DFT results

Within LAK, Mg4Cd4Se3S5 in P-4m2 is found to have a mass density of 3.80 g/cm³.

Within r2SCAN+rVV10, In in P-6m2 is found to have a mass density of 7.29 g/cm³, an E_compound − E_competing phases of 19 meV atom⁻¹, an E_coh of 2.63 eV/atom and a density of states at the Fermi level of 0.42 per eV per atom. Experiment gives In (I4/mmm) a cohesive energy of 58 kcal/mol (298 K). Experiment gives In (face-centred tetragonal, I4/mmm) a density of 7.31 g/cm³ (293 K).

Hf3TaGaC3 in R3m was studied in r²SCAN, where its mass density equals 12.30 g/cm³, its E_compound − E_competing phases equals 37 meV atom⁻¹, its E_coh equals 7.47 eV/atom and its density of states at the Fermi level equals 0.24 per eV per atom.

LuAlO3 in Pnma was studied in r²SCAN, where its mass density equals 8.37 g/cm³, its E_compound − E_competing phases equals 8 meV atom⁻¹ and its E_coh equals 6.90 eV/atom. Measurements on LuAlO3 (Pnma) find a density of 8.34 g/cm³ (perovskite, single crystal).